Calculated properties

monoclinic CdZn3Se2Te2 in Cm, monoclinic, (010) surface, d_slab = 4.2 Å; HISS; valence band maximum below the vacuum level: 6.6 eV
MgCd4Se2Te3 in R3m, (11-20) surface, 4.5 Å film; DFT-LDA; valence band maximum below the vacuum level: 5.7 eV
hexagonal LaNiSb in P6_3/mmc, hexagonal, (11-20) surface, d_slab = 4.4 Å; DFT (PBEsol); valence band maximum below the vacuum level: 3.8 eV
tetragonal Ca4PbTe5 in I4/mmm, tetragonal, (100) surface, d_slab = 9.0 Å; HSE12; valence band maximum below the vacuum level: 5.1 eV
rhombohedral AgCuF6 in R-3, rhombohedral, (11-20) surface, d_slab = 5.2 Å; HSE06 hybrid DFT; valence band maximum below the vacuum level: 10.7 eV
monoclinic CdHg4ZnS6 in Cm, monoclinic, (010) surface, d_slab = 12.2 Å; r2SCAN meta-GGA; valence band maximum below the vacuum level: 6.0 eV
Hf2TiS6, neutral S_Hf center in a sheet, supercell of 36 atoms; mBEEF (remark: doubtful); valence band maximum below the vacuum level: 6.9 eV
monoclinic Ni2P2O7 in C2/m, monoclinic, (110) surface, d_slab = 14.9 Å; BEEF-vdW (remark: not the ground state); valence band maximum below the vacuum level: 7.0 eV
monoclinic ordered MgBr0.5I1.5 in Pm, monoclinic, two-dimensional crystal, layer count 1; r2SCAN+D3(BJ); valence band maximum below the vacuum level: 6.7 eV
orthorhombic Cs2PdBi2 in Cmcm, orthorhombic, (010) surface, d_slab = 22.7 Å; HSE12; valence band maximum below the vacuum level: 2.7 eV
monoclinic PbSnSSe in P2_1/m, monoclinic, (010) surface, d_slab = 8.4 Å; DFT-LDA; valence band maximum below the vacuum level: 4.9 eV
ordered Mg2Si0.25Sn0.75, (111) surface slab, roughly 12 Å in thickness, outermost Mg sites occupied by Hg; HISS+SOC; valence band maximum below the vacuum level: 4.1 eV
rhombohedral LiLa2TaO6 in R-3, rhombohedral, (11-20) surface, d_slab = 8.5 Å; HSE06 hybrid DFT (remark: doubtful: the cells may differ in a second way, such as a distortion that only some of them made, so their differences needn't come from the stated change); valence band maximum below the vacuum level: 7.2 eV
TaAsO5 in P4/n, (100) surface, 13.3 Å film; DFT (PBEsol); valence band maximum below the vacuum level: 7.9 eV
trigonal InAlBP3 in P3m1, trigonal, (11-20) surface, d_slab = 9.3 Å; r2SCAN+D4; valence band maximum below the vacuum level: 5.2 eV
monoclinic RbTiSe2 in C2/c, monoclinic, (001) surface, d_slab = 11.0 Å; r2SCAN meta-GGA; valence band maximum below the vacuum level: 4.1 eV
Ag2Cu3F8 in C2/m, (110) surface, 15.3 Å film; optPBE-vdW (remark: doubtful: the cells may differ in a second way, such as a distortion that only some of them made, so their differences needn't come from the stated change); valence band maximum below the vacuum level: 6.5 eV
orthorhombic ordered Mg0.5Cd0.5S in Pmc2_1, orthorhombic, (010) surface, d_slab = 14.1 Å; HSE06 hybrid DFT; valence band maximum below the vacuum level: 7.0 eV
tetragonal CaCuAl in I4/mmm, tetragonal, (100) surface, d_slab = 4.3 Å; HSE06 hybrid DFT; valence band maximum below the vacuum level: 3.1 eV
HfGeO4 in P4/nbm, (100) surface, 12.7 Å film; r2SCAN+D3(BJ)-ATM; valence band maximum below the vacuum level: 7.9 eV
monoclinic IrSnS4 in P2/m, monoclinic, two-dimensional crystal, 2-layer; r2SCAN-L; valence band maximum below the vacuum level: 5.8 eV
orthorhombic GaAl4AsSb4 in Imm2, orthorhombic, (100) surface, d_slab = 8.6 Å; r2SCAN meta-GGA; valence band maximum below the vacuum level: 5.2 eV
Ag2Cu2TeO6, (010) surface slab, ca. 9 Å thick, in the ordered crystal's own setting; HSE06 hybrid DFT (remark: not the ground state); valence band maximum below the vacuum level: 5.7 eV
CuNb2O6 in P-1, (100) surface, 7.3 Å film; HLE16 (remark: not the ground state); valence band maximum below the vacuum level: 8.3 eV
monoclinic InSbSe in Pm, monoclinic, two-dimensional crystal, 2-layer; r2SCAN+D3(BJ) (remark: doubtful); valence band maximum below the vacuum level: 4.8 eV
BaSiF6 in R-3m, (11-20) surface, 3.6 Å film; HSEsol+SOC; valence band maximum below the vacuum level: 10.0 eV
monoclinic Cs2CdAsH in P2_1/m, monoclinic, (010) surface, d_slab = 6.7 Å; DFT-LDA; valence band maximum below the vacuum level: 2.5 eV
N2S3Cl2 in P21, sheet, 2 layers; DFT-LDA (remark: doubtful); valence band maximum below the vacuum level: 5.9 eV
rhombohedral LuTlPo2 in R-3m, rhombohedral, (11-20) surface, d_slab = 6.6 Å; DFT (PBEsol); valence band maximum below the vacuum level: 4.2 eV
tetragonal GdVO4 in I4_1/a, tetragonal, (001) surface, d_slab = 5.6 Å; DFT (PBEsol); valence band maximum below the vacuum level: 7.2 eV
trigonal Y2ScN3 in P-3m1, trigonal, (11-20) surface, d_slab = 8.4 Å; r2SCAN meta-GGA; valence band maximum below the vacuum level: 2.8 eV
inverse trirutile Cr2TeO6, (001) surface, d_slab = 4.6 Å; HSE03; valence band maximum below the vacuum level: 5.6 eV